First-principles data

| Compound | Symmetry | Theory | Result |
|---|---|---|---|
| Na₄FeO₅ | P1̄ | r2SCAN+U | density 3.29 g/cm³; energy above competing phases 51 meV/atom |
| VO(AsO₄) (vanadyl arsenate) | P4/n | r2SCAN+U+rVV10 | density 4.17 g/cm³; energy above competing phases 8 meV/atom |
| K₃CrAs₂ | Ibam | r²SCAN | density 2.80 g/cm³; cohesive energy 2.43 eV/atom; states at Fermi level 0.301 per eV per atom |
| Ta₃Fe₃C | Fd3̄m | r²SCAN | density 12.84 g/cm³; energy above competing phases 16 meV/atom; cohesive energy 6.82 eV/atom; states at Fermi level 0.48 per eV per atom |